Calculated properties

Formula & Case & Method & Remark & Result \\
\hline
amorphous SiO2 with 4.1 OH per nm², carrying the product of Mo(CO)6 → Mo(CO)5* + CO & reaction Mo(CO)5* + H2 → Mo(CO)4(H2)* + CO, 1.45 nm² cell & rev-vdW-DF2//r²SCAN+rVV10 & not checked against measurements; a higher saddle may lie on the way; an unconfirmed saddle; one patch of a glass that a learned potential made; the slab has a lower form & E$_{TS}$ − E$_{IS}$, with the adsorbed state as initial state (IS) 1.21 eV; E$_{TS}$ relative to the separated reactants 1.09 eV \\
(2×1)-reconstructed Si(100) carrying one Cl on every dimer atom & etch step (*Si)2(*SiCl)Si• + C2F6(g) → (*Si)2(*SiCl)SiF + CF3(CF2)(g) (the dangling bond taking F from C2F6), A = 1.18 nm² per surface cell & r²SCAN+rVV10 & this method missed its lab check on barriers; semilocal DFT tends to lower or remove radicals' barriers & forward activation barrier starting from the adsorbed reactant 0.99 eV; transition state energy with respect to the separated reactants 0.75 eV; barrier for the reverse step, starting from the adsorbed products 1.43 eV; largest cumulative energy rise from any state to a later one on the reaction and desorption pathway 0.99 eV \\